DFT results

When Mg2HfZrN4 (space group P2/m) is calculated with DSH, the calculated direct gap Eg,dir is 2.280 eV.